Simulation summary

monoclinic ZrO₂, (F_O + V_O) complex, charge 0, spin 1/2, on the O site with 4 Zr at a mean 2.21 Å and the O site with 3 Zr at a mean 2.09 Å, about C1 symmetry, nucleus: Zr with 6 O at 2.06 to 2.26 Å, 3.34 Å from the atom with the most spin
functional: r²SCAN on HSE06 geometries
remark: hardly checked against measurements for such a metal; much of the isotropic part may be the PAW potential's error; the isotropic part is numerically unsure by about 3 MHz; the orbital term is left out, and may be large; the isotropic part lacks core polarization; in a test radical the isotropic part was over 25% off the all-electron value
⁹¹Zr Fermi contact term A_iso: -14.5 MHz